Within r²SCAN + spin-orbit coupling, monoclinic Bi₃SbSe₆ (#11) (remark: The undoped crystal's own electrons and holes change the coefficient by 10 μV/K or more up to 10¹⁸ per cm³ at 600 K and up to 10¹⁹ at 900 K, and the second set's often at heavier doping and lower temperature too. Those values, of which some even have their sign reversed, hang on the gap, and on giving electrons and holes the same relaxation time. r2SCAN usually makes a gap too narrow. HSE06 gives these bands a gap of 0.86 eV) is found to have a undoped Seebeck coefficient with scattering by density of states (300 K) of -1024 μV/K.
Within HSE06 + spin-orbit coupling, orthorhombic Ca₅Te₄S (#71) is found to have a undoped Seebeck coefficient with scattering by density of states (900 K) of 236 μV/K.
monoclinic AgMnO₄ (#14) was studied in r²SCAN + spin-orbit coupling (remark: The undoped crystal's own electrons and holes change the coefficient by 10 μV/K or more up to 10¹⁸ per cm³ at 600 K and up to 10²⁰ at 900 K, and the second set's often at heavier doping and lower temperature too. Those values hang on the gap, and on giving electrons and holes the same relaxation time. r2SCAN usually makes a gap too narrow. HSE06 gives these bands a gap of 1.41 eV), where its undoped Seebeck coefficient with scattering by density of states (300 K) equals 322 μV/K.
Within r²SCAN + spin-orbit coupling, hexagonal WNiP₂ (#194) (remark: The undoped crystal's own electrons and holes change the coefficient by 10 μV/K or more up to 10²¹ per cm³ at 300 K, up to 10²¹ at 600 K and up to 10²¹ at 900 K, and the second set's often at heavier doping and lower temperature too. Those values, of which some even have their sign reversed, hang on the overlap, and on giving electrons and holes the same relaxation time. r2SCAN can close a real gap. HSE06 gives these bands no gap) is found to have a undoped Seebeck coefficient with scattering by density of states (300 K) of 3 μV/K and a undoped Seebeck coefficient with scattering by density of states (600 K) of 8 μV/K.
cubic TlBa₂SbO₆ (#225) was studied in HSE06 + spin-orbit coupling, where its undoped Seebeck coefficient with scattering by density of states (600 K) equals -841 μV/K.
monoclinic Cs₂GeSe₄ (#12) was studied in r²SCAN + spin-orbit coupling, where its undoped Seebeck coefficient with scattering by density of states (900 K) equals 513 μV/K.
tetragonal SrCa₂SbN (#123) was studied in HSE06 + spin-orbit coupling, where its undoped Seebeck coefficient with scattering by density of states (600 K) equals 75 μV/K and its undoped Seebeck coefficient with scattering by density of states (900 K) equals 18 μV/K.
Within r²SCAN + spin-orbit coupling, rhombohedral Bi₂Sb₂Te₃Se₃ (#160) (remark: The undoped crystal's own electrons and holes change the coefficient by 10 μV/K or more up to 10¹⁹ per cm³ at 300 K, up to 10²⁰ at 600 K and up to 10²⁰ at 900 K, and the second set's often at heavier doping and lower temperature too. Those values hang on the gap, and on giving electrons and holes the same relaxation time. r2SCAN usually makes a gap too narrow. HSE06 gives these bands a gap of 0.06 eV) is found to have a undoped Seebeck coefficient with scattering by density of states (300 K) of -45 μV/K.
Within HSE06 + spin-orbit coupling, monoclinic PtGeS₃ (#12) is found to have a undoped Seebeck coefficient with scattering by density of states (900 K) of -1055 μV/K.
Within r²SCAN + spin-orbit coupling, monoclinic Ba₂GeAs₂ (#14) (remark: The undoped crystal's own electrons and holes change the coefficient by 10 μV/K or more up to 10¹⁸ per cm³ at 600 K and up to 10¹⁹ at 900 K, and the second set's often at heavier doping and lower temperature too. Those values, of which some even have their sign reversed, hang on the gap, and on giving electrons and holes the same relaxation time. r2SCAN usually makes a gap too narrow. HSE06 gives these bands a gap of 0.91 eV) is found to have a undoped Seebeck coefficient with scattering by density of states (300 K) of 336 μV/K.
Within r²SCAN + spin-orbit coupling, orthorhombic YCuO₃ (#57) (remark: The undoped crystal's own electrons and holes change the coefficient by 10 μV/K or more up to 10¹⁸ per cm³ at 900 K, and the second set's often at heavier doping and lower temperature too. Those values hang on the gap, and on giving electrons and holes the same relaxation time. r2SCAN usually makes a gap too narrow) is found to have a undoped Seebeck coefficient with scattering by density of states (600 K) of 824 μV/K.
Within r²SCAN + spin-orbit coupling, hexagonal Ca₂Mg₂CuP₃ (#194) (remark: The undoped crystal's own electrons and holes change the coefficient by 10 μV/K or more up to 10¹⁹ per cm³ at 900 K, and the second set's often at heavier doping and lower temperature too. Those values hang on the gap, and on giving electrons and holes the same relaxation time. r2SCAN usually makes a gap too narrow. HSE06 gives these bands a gap of 1.15 eV) is found to have a undoped Seebeck coefficient with scattering by density of states (600 K) of 135 μV/K and a undoped Seebeck coefficient with scattering by density of states (900 K) of 177 μV/K.
Within r²SCAN + spin-orbit coupling, tetragonal MgP₂ (#96) is found to have a undoped Seebeck coefficient with scattering by density of states (900 K) of -877 μV/K.
Within r²SCAN + spin-orbit coupling, hexagonal La₃CuSnS₇ (#173) is found to have a undoped Seebeck coefficient with scattering by density of states (900 K) of -767 μV/K.
C14 HfAl₂ (#194) was studied in HSE06 + spin-orbit coupling, where its undoped Seebeck coefficient with scattering by density of states (300 K) equals -7 μV/K.
Within r²SCAN + spin-orbit coupling, monoclinic Cu₂Te₂Se₅ (#12) (remark: The undoped crystal's own electrons and holes change the coefficient by 10 μV/K or more up to 10²¹ per cm³ at 300 K, up to 10²¹ at 600 K and up to 10²¹ at 900 K, and the second set's often at heavier doping and lower temperature too. Those values hang on the overlap, and on giving electrons and holes the same relaxation time. r2SCAN can close a real gap) is found to have a undoped Seebeck coefficient with scattering by density of states (300 K) of 5 μV/K, a undoped Seebeck coefficient with scattering by density of states (600 K) of 7 μV/K and a undoped Seebeck coefficient with scattering by density of states (900 K) of 2 μV/K.
tetragonal HfGeTe (#129) was studied in r²SCAN + spin-orbit coupling (remark: The undoped crystal's own electrons and holes change the coefficient by 10 μV/K or more up to 10²¹ per cm³ at 300 K, up to 10²¹ at 600 K and up to 10²¹ at 900 K, and the second set's often at heavier doping and lower temperature too. Those values, of which some even have their sign reversed, hang on the overlap, and on giving electrons and holes the same relaxation time. r2SCAN can close a real gap. HSE06 gives these bands no gap), where its undoped Seebeck coefficient with scattering by density of states (300 K) equals 4 μV/K.
tetragonal Ca₃BN₃ (#123) was studied in HSE06 + spin-orbit coupling, where its undoped Seebeck coefficient with scattering by density of states (600 K) equals -1035 μV/K.
tetragonal SrAgSeF (#129) was studied in HSE06 + spin-orbit coupling, where its undoped Seebeck coefficient with scattering by density of states (900 K) equals -1079 μV/K.
Ag2GeO3 (P212121) was studied in HSE06 + spin-orbit coupling, where its undoped Seebeck coefficient with scattering by density of states (600 K) equals -1088 μV/K.
Within r²SCAN + spin-orbit coupling, orthorhombic Sr₄SbNTe (#63) (remark: The undoped crystal's own electrons and holes change the coefficient by 10 μV/K or more up to 10¹⁹ per cm³ at 900 K, and the second set's often at heavier doping and lower temperature too. Those values hang on the gap, and on giving electrons and holes the same relaxation time. r2SCAN usually makes a gap too narrow. HSE06 gives these bands a gap of 1.09 eV) is found to have a undoped Seebeck coefficient with scattering by density of states (300 K) of -764 μV/K.
Within r²SCAN + spin-orbit coupling, orthorhombic YIrGe₂ (#71) (remark: The undoped crystal's own electrons and holes change the coefficient by 10 μV/K or more up to 10²¹ per cm³ at 300 K, up to 10²¹ at 600 K and up to 10²¹ at 900 K, and the second set's often at heavier doping and lower temperature too. Those values, of which some even have their sign reversed, hang on the overlap, and on giving electrons and holes the same relaxation time. HSE06 gives these bands no gap) is found to have a undoped Seebeck coefficient with scattering by density of states (300 K) of -9 μV/K.
rhombohedral Li₂BaCd₂Ge₂ (#166) was studied in HSE06 + spin-orbit coupling, where its undoped Seebeck coefficient with scattering by density of states (600 K) equals -19 μV/K.
orthorhombic La₂MgZnS₅ (#36) was studied in HSE06 + spin-orbit coupling, where its undoped Seebeck coefficient with scattering by density of states (900 K) equals -901 μV/K.